Simulation summary

Compound  Case  Method  Remark  Result
diamond (carbon)  substitutional Ge atom, zero net charge  r2SCAN + T-matrix  not checked against measurements  lowest resonant phonon-scattering frequency (sharp or broad, from the scattering phase shifts) 8.9 THz
a-InGaO (In:Ga = 1:2)  In atom (bonded to 6 O at 2.05 to 2.49 Å), pristine, quenched model 6  r2SCAN meta-GGA  such values missed their lab check, which had only other elements; a learned potential made the glass  quadrupole coupling C_Q of ¹¹⁵In -153 MHz; field-gradient asymmetry η 0.76
bare ($\bar{1}$11) surface of monoclinic HfO$_{2}$  Mo atom (bonded to O and 4 Cl, and to O of the surface) of intact adsorbed MoOCl4, coverage 0.76 × 10¹⁴ cm⁻²  r2SCAN+rVV10  -  bond length Mo-O 1.66 Å; shortest bond length Mo-Cl 2.28 Å; longest bond length Mo-Cl 2.69 Å; bond length Mo-O (to the surface) 1.84 Å; height above the adsorbate-free surface's top heavy atom 1.9 Å
Sr$_{5}$Ti$_{4}$O$_{13}$ Ruddlesden–Popper phase, 2 Al_Ti + 1 V_O per 2 f.u.  lowest-energy arrangement found, stress-free, space group C2, axes of the ideal Ruddlesden-Popper cell with a ≤ b, single domain at 0 K, clamped strain  r2SCAN+rVV10 with PBEsol's Born charges and ε∞  this method missed its lab check; the cell is polar, so this may be a frozen ferroelectric's response  permittivity between fields of ±1 MV/cm (along b) 73.8; polarization induced by 1 MV/cm (along b) 6.45 μC/cm²; energy density stored at 1 MV/cm (along b) 2.94 J/cm³
T-phase (P42/nmc) Hf$_{0.5}$Zr$_{0.5}$O$_{2}$ (101) film with 3 layers of metal ions and vacuum on both sides  indexed with a 3.6 × 3.6 × 5.2 Å unit cell, Hf and Zr alternating plane by plane, lateral cell vectors relaxed, areas per the as-cut cell, unpassivated faces  PBEsol on r2SCAN+rVV10 geometries  not checked against measurements  surface energy (mean of both faces) 0.92 J/m²
NH2 adsorbed on Ge(111), with one Cl on each top Ge atom  coverage 0.80 per nm², intact  RPBE-D3//r2SCAN+rVV10  not checked against measurements; distant slab atoms move, so it may depend on the cell's size  adsorption energy (negative if bound) -0.79 eV
α-cristobalite SiO2(101) with 4.9 single silanols per nm²  band of the Hf-Cl stretch of Cl bonded to Hf (the higher in wavenumber of 2 such; one mode per cell) at the reacting site after the step Si-O-H* + HfCl4 → Si-O-HfCl3* + HCl (earlier: SiCl4 binds at O-H and loses Cl as HCl, then H2O replaces the grafted group's Cl with OH, releasing HCl (three times)), 1.6 nm² cell  r2SCAN+rVV10  not checked against measurements; the product may have lower forms; less sure, as it couples to atoms that were held  infrared intensity (per cell, field normal to the surface) 40 km/mol
hexagonal boron nitride  N-O pair (N$_{B}$–O$_{N}$), at the measured lattice, charge -1, atom: O with 2 B at 1.37 Å, part of the defect  r2SCAN ΔSCF  such values missed their lab check  core-level O 1s binding-energy shift (relative to O on N's site at charge +1) -5.06 eV; initial-state part of the O 1s shift (relative to O on N's site at charge +1) -5.24 eV; final-state (screening) part of the O 1s shift (relative to O on N's site at charge +1) 0.18 eV